Calculated properties

Crystal; Symmetry; System; Functional; Remark; Result
hexagonal AgLa3GeS7; #173; -; r2SCAN; -; volume per atom 23.4 Å³/atom
tetragonal MnCoNiF6; #102; at a temperature of 300 K; r²SCAN+U; -; "single-grain lattice thermal conductivity κ_l (a axis, 100 nm grain) 5.3 W/mK; grain-interior phonon thermal conductivity parallel to b at 100 nm grain size 5.3 W/mK; lattice contribution to the thermal conductivity along c within one grain of size 100 nm 7.0 W/mK"
ZrIn3; I4/mmm; -; r2SCAN; -; electron-phonon resistivity at 300 K 14.0 uOhm cm
orthorhombic NaCa4B3O9; #40; -; r2SCAN; -; "ε_∞ 2.96; ionic dielectric constant ε_ion 12.1; refractive index 1.72; birefringence 0.043; normal-incidence reflectivity from ε_∞ 0.070; electronic polarizability α_e 18.2 Å³ per formula unit"
orthorhombic VCu3Se2S2; #35; -; r2SCAN; -; "r.m.s. amplitude of vibration of copper parallel to the a axis at 298 K 0.112 Å; √⟨u_b²⟩ of Cu at 298 K 0.115 Å; Cu c-axis RMS displacement at 298 K 0.114 Å; r.m.s. amplitude of vibration of vanadium parallel to the a axis at 298 K 0.079 Å; √⟨u_b²⟩ of V at 298 K 0.080 Å; V c-axis RMS displacement at 298 K 0.080 Å"
rhombohedral HfSc2MgO6; #146; -; r2SCAN; -; "square of the largest thickness-shear coupling factor k 0.2 %; largest effective transverse piezoelectric coefficient of a clamped film 0.28 C/m²; energy harvesting figure of merit in the optimum orientation 0.55 GPa"
Sr2P2S6; P21/c; -; r2SCAN; -; "mean onsite force constant of the strontium atoms 61 N/m; mean onsite force constant of the phosphorus atoms 395 N/m; mean onsite force constant of the sulfur atoms 146 N/m"
tetragonal InAg2BSe4; #82; -; r²SCAN + spin-orbit coupling; The undoped crystal's own electrons and holes change the coefficient by 10 μV/K or more up to 10¹⁸ per cm³ at 900 K, and the second set's often at heavier doping and lower temperature too. Those values hang on the gap, and on giving electrons and holes the same relaxation time. r2SCAN usually makes a gap too narrow. HSE06 gives these bands a gap of 1.51 eV; "600 K thermoelectric power (TEP) without doping -576 μV/K; 900 K thermoelectric power (TEP) without doping -379 μV/K"
ε-vanadyl phosphate; #9; hole carriers; HSE06 + spin-orbit coupling; -; "highest power factor normalised by the relaxation time at 300 K 18 ×10¹⁰ W/(m K² s); highest power factor normalised by the relaxation time at 600 K 25 ×10¹⁰ W/(m K² s); highest power factor normalised by the relaxation time at 900 K 27 ×10¹⁰ W/(m K² s)"
alpha-BaZrP2O8; #12; -; r2SCAN; -; "wavenumber of the most intense infrared band 948 1/cm; intensity of the strongest IR band 3008 km/mol; combined IR intensity of all vibrational modes 11642 km/mol; highest LO frequency of the IR-active modes 1191 1/cm"
orthorhombic strontium hydroxide; #62; conduction electrons; r²SCAN + spin-orbit coupling; -; "highest power factor normalised by the relaxation time at 300 K 2.9 ×10¹⁰ W/(m K² s); highest power factor normalised by the relaxation time at 600 K 7.9 ×10¹⁰ W/(m K² s); highest power factor normalised by the relaxation time at 900 K 14 ×10¹⁰ W/(m K² s)"
β-zinc pyrovanadate; #12; conduction electrons; HSE06 + spin-orbit coupling; -; "thermopower S with 1e+18 carriers/cm³ at 300 K -627 μV/K; thermopower S with 1e+19 carriers/cm³ at 300 K -431 μV/K; thermopower S with 1e+20 carriers/cm³ at 300 K -255 μV/K; thermopower S with 1e+21 carriers/cm³ at 300 K -132 μV/K"
CaYBiSe4; P2/m; at 300 K; r²SCAN+rVV10; -; "median group velocity of heat-carrying phonons along the direction of lowest thermal conductivity 1.1 km s⁻¹; median lifetime of heat-carrying phonons along the direction of lowest thermal conductivity 18 ps"
rhombohedral magnesium gallium selenide; #166; -; r²SCAN+rVV10; -; "Mg c-axis RMS displacement at 298 K 0.148 Å; Mg RMS displacement ⊥ c at 298 K 0.128 Å; Ga c-axis RMS displacement at 298 K 0.129 Å; Ga RMS displacement ⊥ c at 298 K 0.106 Å; Se c-axis RMS displacement at 298 K 0.126 Å; Se RMS displacement ⊥ c at 298 K 0.111 Å"
CuPt-ordered In0.5Ga0.5P; #160; XPS Ga 2p signal, reference: gallium, in space group 64; r2SCAN; -; "binding energy with respect to the top of the valence band 1116.72 eV; core-electron binding energy shift (ΔCEBE) 0.32 eV; initial-state shift -0.38 eV; core-level shift due to final-state effects 0.69 eV"
monoclinic ScBiS3; #11; conduction electrons; HSE06 + spin-orbit coupling; -; "thermopower S with 1e+18 carriers/cm³ at 900 K -638 μV/K; thermopower S with 1e+19 carriers/cm³ at 900 K -441 μV/K; thermopower S with 1e+20 carriers/cm³ at 900 K -244 μV/K; thermopower S with 1e+21 carriers/cm³ at 900 K -56 μV/K"
alpha-strontium aluminate; -; -; r2SCAN; -; "mean linear thermal expansivity at 100 K 4.2 ppm/K; mean linear thermal expansivity at 200 K 6.4 ppm/K; mean linear thermal expansivity at 300 K 7.6 ppm/K; mean linear thermal expansivity at 400 K 8.4 ppm/K; mean linear thermal expansivity at 500 K 8.9 ppm/K; mean linear thermal expansivity at 700 K 9.3 ppm/K"
SrYAl3O7; Cmm2; -; r2SCAN; -; "C44 34.5 GPa; C55 54.8 GPa; C66 62.1 GPa"
cubic ordered Mg0.25Cd0.75O; #215; conduction electrons; HSE06 + spin-orbit coupling; -; "thermopower S with 1e+18 carriers/cm³ at 300 K -312 μV/K; thermopower S with 1e+19 carriers/cm³ at 300 K -135 μV/K; thermopower S with 1e+20 carriers/cm³ at 300 K -37 μV/K"
monoclinic V2AgTlO6; #15; -; r2SCAN; -; "wavenumber of the most intense infrared band 670 1/cm; intensity of the strongest IR band 3530 km/mol; combined IR intensity of all vibrational modes 8255 km/mol; highest LO frequency of the IR-active modes 961 1/cm"
rock-salt lanthanum bismuthide; -; -; r²SCAN + spin-orbit coupling; The undoped crystal's own electrons and holes change the coefficient by 10 μV/K or more up to 10²⁰ per cm³ at 300 K, up to 10²⁰ at 600 K and up to 10²¹ at 900 K, and the second set's often at heavier doping and lower temperature too. Those values, of which some even have their sign reversed, hang on the overlap, and on giving electrons and holes the same relaxation time. r2SCAN can close a real gap. HSE06 gives these bands no gap; "n_i(300 K) 2.7e+20 cm^-3; n_i(600 K) 3e+20 cm^-3; n_i(900 K) 3.4e+20 cm^-3"
orthorhombic perovskite dysprosium cobaltite; -; -; r²SCAN+U; -; specific heat c_v at 298 K 0.345 J g⁻¹ K⁻¹
cubic ordered Ga0.875Al0.125Sb; #216; -; r²SCAN + spin-orbit coupling; The undoped crystal's own electrons and holes change the coefficient by 10 μV/K or more up to 10¹⁸ per cm³ at 600 K and up to 10¹⁹ at 900 K, and the second set's often at heavier doping and lower temperature too. Those values, of which some even have their sign reversed, hang on the gap, and on giving electrons and holes the same relaxation time. r2SCAN usually makes a gap too narrow. HSE06 gives these bands a gap of 0.76 eV; "300 K thermoelectric power (TEP) without doping -450 μV/K; 600 K thermoelectric power (TEP) without doping -221 μV/K; 900 K thermoelectric power (TEP) without doping -162 μV/K"
Gd2CBr; P63/mmc; -; r2SCAN; without LO-TO splitting; ω_max(Γ) 385 1/cm